compound  case  method  remark  result
amorphous In-Ga-Zn oxide (In:Ga:Zn = 1:3:6)  Zn atom (bonded to 5 O; 2.40 Å from the defect) at interstitial H (charge -1; as a hydroxyl; nearest metals Zn at 2.4 Å, Zn at 2.4 Å, Zn at 2.6 Å, Zn at 2.7 Å and In at 2.7 Å)  DFT-r2SCAN  such values missed their lab check; a learned potential made the glass; it may ionize in a larger cell; metals trap two of the electrons, and in HSE06 such forms are almost never as stable as charge +1  C_Q(⁶⁷Zn) 21.2 MHz; EFG asymmetry parameter η 0.59
gas-phase reaction SiMe2(NMe2)2 + HF → SiMe2F(NMe2) + HNMe2  -  ωB97M(2)//PBE0-D3(BJ)  not checked against measurements  ΔH_rxn at 298 K -92.3 kJ mol⁻¹
non-crystalline Mo65P35  generated by melt quenching  DFT-PBEsol  a learned potential made the glass  density (ρ) 8.38 g/cm³
the Σ11 (113)[1-10] symmetric tilt grain boundary in rock-salt TaC  -  LAK + Landauer transport  the same calculation in r2SCAN missed its lab check on pure metals' clean boundaries  resistance-area product 0.911 fΩ m²; mean electron reflectivity 49.4 %; Landauer conductance per unit area 0.5425 ×10¹⁵ S/m²